Calculated properties

ScIn3O6 in #7 by SCAN → energy of mixing ΔE_mix (reference states: In2O3 and Sc2O3, both in space group Pbcn) 11.01 meV per atom